According to hybrid DFT (HSE06), La2ScAlO6 [No. 123] has a theoretical smallest direct gap of 4.364 eV. At the SevenNet-l3i5 (machine-learned potential) level, Hf3ZrN4 [No. 166] (biaxially strained by +3% in the (10-10) plane) shows a volume of 12 Å³ per atom. According to DFT-PBEsol, Pd3Cu3Sn2 [No. 166] has a density of states within about 0.2 eV of the Fermi level of 0.311 states/eV per atom. According to SevenNet-0 (machine-learned potential), MnFePtNi9 [No. 38] (biaxially strained by -1.2% in the (001) plane) has a volume of 11 Å³ per atom. According to HSE06@PBE, a freestanding sheet of In3GaSe3S (isotropic in-plane strain of -1.5%) has a theoretical band gap of 2.7 eV. According to DFT-PBEsol, sodium tantalate (NaTaO3) [No. 161] has a shear modulus (Hill average) of 67.86 GPa, a Young's modulus (Hill average) of 174.7 GPa, an elastic constant C11 of 258.6 GPa, an elastic constant C12 of 69.32 GPa and an elastic constant C13 of 84.45 GPa. According to DFT (LDA), Li2BiSbO6 [No. 83] has a volume of 12 Å³ per atom. According to hybrid DFT (HSE06), tetragonal lead titanate [No. 99] has a theoretical band gap of 3.2 eV. According to DFT-PBEsol, Mg5ZnO6 [No. 157] (remark: without LO-TO splitting) has a highest zone-center phonon frequency of 554 cm⁻¹. According to DFT-PBEsol, RuFe4 [Fmmm] has a net magnetic moment of 2.0 μB per atom. At the SCAN level, GaBP2 [P3m1] (+2% uniaxial strain along [0001]) shows an energy relative to the unstrained cell of 5.818 meV/atom and a uniaxial stress, positive in tension of 5.926 GPa. At the DFT-PBEsol level, HfV3Si8 [No. 38] shows a lattice constant a of 7.147 Å, a lattice constant b of 3.466 Å, a lattice constant c of 13.12 Å, a density of 5.683 g/cm³, a mean distance to the nearest neighbour of 2.460 Å and a shortest distance from Hf to its first shell of neighbours of 2.630 Å.